Simulation summary

Formula; Space group; System; Functional; Remark; Result
triclinic Ag₁₂Al₁₂TeSe₁₂S₁₁; No. 1; -; r²SCANh; -; magnetic moment 0.00 μB/atom
rhombohedral nickel telluride (NiTe); No. 166; -; optB86b-vdW; with most of the surface rearranged; "mean surface energy of the equilibrium shape 0.45 J/m²; share of the equilibrium shape on its main form of face 45 %; flatness of the equilibrium shape 1.62; elongation of the equilibrium shape 1; formation energy of a 5 nm particle -0.079 eV per atom"
tetragonal ordered In₀.₁₂₅Ga₁.₈₇₅TeSe₄; No. 82; (100) facet; r²SCAN; -; surface energy 0.24 J/m2
trigonal GaSiO₃; No. 162; -; TASK; -; calculated excess of the least direct gap over the band gap in TASK 0.00 eV